First-principles data

Crystal; Case; Functional; Remark; In 1s binding energy shift in the initial-state approximation, relative to the In mean in the pristine film [eV]; In 1s binding energy shift without final-state effects, relative to the same atom in the absence of the defect [eV]
low-density amorphous InGaZnO4 (5.24 g/cm³); "In atom (bonded to 5 O; to 6 O without the defect; 3.57 Å from the defect) at interstitial H (charge -1; as a hydroxyl; nearest metals Ga at 2.4 Å, Zn at 2.5 Å, Ga at 2.6 Å, Zn at 2.6 Å and Zn at 3.0 Å)"; DFT (r2SCAN); "not checked against measurements; a learned potential made the glass; metals trap two of the electrons, and in HSE06 such forms are almost never as stable as charge +1; includes a lasting rearrangement of the glass; without the cell's charged background, about 0.2 eV higher per unit of positive charge; with the core hole its sign may differ"; 0.21; 0.19